{"formula": "CaTiGe₂O₇", "sg": "C2", "case": "(001) in-plane biaxial strain of -1%", "xc": "rigid-ion Morse (force field)", "strain energy [meV atom⁻¹]": 1.684, "half-trace of the in-plane stress tensor (compression negative) [GPa]": -2.132}
{"formula": "FeCoPd₆", "sg": "P4/mmm", "case": "(001) in-plane biaxial strain of -0.75%", "xc": "DFT (PBEsol)", "strain energy [meV atom⁻¹]": 0.989, "half-trace of the in-plane stress tensor (compression negative) [GPa]": -1.636}
{"formula": "Cs₂GeClBr₃", "sg": "Immm", "case": "(001) in-plane biaxial strain of -1%", "xc": "PET-OMAD-S (machine-learned potential)", "strain energy [meV atom⁻¹]": 1.079, "half-trace of the in-plane stress tensor (compression negative) [GPa]": -0.493}
{"formula": "Nb4Ir4Ga2BiSb", "sg": "I-4", "case": "+2.25% shear strain between [110] and [001]", "xc": "CHGNet 0.3.0 (machine-learned potential)", "strain energy [meV atom⁻¹]": 0.548, "stress in shear [GPa]": 0.418}